Within B3LYP-D4/C-PCM, the first transition state in the aqueous oxidation of the Si-H bond of Si(SiH3)(PH2)(OH)-H (a cluster model of silicon with phosphorus) by peracetic acid (3 further explicit waters, etchant at 1 mol/L, multistep oxidation; at this point: Si-O forms and H transfer) is found to have a Si-H distance (bond to the leaving group) of 1.488 Å, a magnitude of the imaginary frequency of 380 cm-1, a Si-O distance (forming bond) of 2.157 Å and an angle between the forming bond and the bond to the leaving group of 75 degrees.